Calculated properties

| formula | symmetry | case | theory | remark | result |
|---|---|---|---|---|---|
| Rb2LiFeF6 | #225 | - | HSE06 hybrid DFT | - | electronic permittivity 2.26; refractive index 1.50; birefringence 0.000; reflectance below the gap 0.040; electronic polarisability 9.74 Å³ per formula unit |
| Ba2TeSe5 | #8 | - | r2SCAN+rVV10 and r2SCAN | - | electron Frohlich coupling 0.747; electron polaron binding 11 meV; electron polaron mass 0.34 m_e; mean longitudinal polar phonon 14 meV |
| La3SnO6 | Cmc21 | holes | r2SCAN with spin–orbit coupling | The undoped crystal's own electrons and holes change the coefficient by 10 μV/K or more up to 10²⁰ per cm³ at 300 K, up to 10²⁰ at 600 K and up to 10²¹ at 900 K, and the second set's often at heavier doping and lower temperature too. Those values, of which some even have their sign reversed, hang on the gap, and on giving electrons and holes the same relaxation time. r2SCAN can close a real gap. HSE06 gives these bands no gap | highest power factor over relaxation time (300 K) 0.84 ×10¹⁰ W/(m K² s); highest power factor over relaxation time (600 K) 0.094 ×10¹⁰ W/(m K² s); highest power factor over relaxation time (900 K) 0.022 ×10¹⁰ W/(m K² s) |
| copper(II) titanate (CuTiO3) | #2 | evaluated at temperature T = 600 K | r2SCAN meta-GGA | - | median free path (heat carriers) 20 nm; median speed (heat carriers) 3.7 km/s; median lifetime (heat carriers) 4.5 ps |